Simulation summary

| Formula | Case | Functional | Remark | Result |
|---|---|---|---|---|
| otherwise hydrogen-terminated Si(110) surface | band of the bend of SiH bonded to three Si (4 modes per cell) at the reacting site before the step Si2H5* → SiH* + SiH4(g) (at two bonded surface atoms (Si-Si2H5 and Si-H)), 1.3 nm² supercell | DFT (PBEsol) | not checked against measurements | infrared intensity (per cell, field normal to the surface) 1.5 km/mol |
| amorphous SiO2 with 4.1 OH per nm² | band of the symmetric C-H stretch of CH3 bonded to Si (2 modes per cell) at the reacting site after the step O-H* + SiMe3(NMe2) → O-SiMe2(NMe2)* + CH4, 1.5 nm² cell | r2SCAN+rVV10 | not checked against measurements; one small patch, and a learned potential made the glass; noisy force constants; the product may have lower forms | infrared intensity (per cell, field normal to the surface) 2.2 km/mol |
| OH-covered monoclinic HfO₂(1̄11) (2.3 terminal OH nm⁻², 2.3 bridging OH nm⁻²) | band of the rock of CH3 bonded to N (the 2nd highest in wavenumber of 3 such; one mode per cell) at the reacting site after the step O-H* + SiMe2(NMe2)2 → O-SiMe2(NMe2)* + HNMe2, 1.3 nm² supercell | rev-vdW-DF2 | not checked against measurements; the product may have lower forms | infrared intensity (per cell, field normal to the surface) 0.6 km/mol |
| Si₃N₄(0001) (β phase, clean surface) | band of the rock of CH3 bonded to C (mixed with the rock of CH3 bonded to N; rock of CH2 bonded to C and N; the highest in wavenumber of 4 such; 2 modes per cell) at the reacting site after the step Hf(NEtMe)4 → Hf(NEtMe)3* + NEtMe*, 1.5 nm² supercell | DFT (PBEsol) | not checked against measurements; the product may have lower forms; rough, from few k-points | infrared intensity (per cell, summed over both in-plane directions) 130 km/mol |
| hydroxylated α-Al₂O₃(0001) with a bridging OH density of 15.3 nm⁻² | band of the bend of OH bonded to two Al (the 3rd highest in wavenumber of 3 such; one mode per cell) at the reacting site before the step O-H* + HfI4 → O-HfI3* + HI, 1.4 nm² supercell | r2SCAN+rVV10 | not checked against measurements; less sure, as it couples to atoms that were held | infrared intensity (per cell, field normal to the surface) 1.8 km/mol |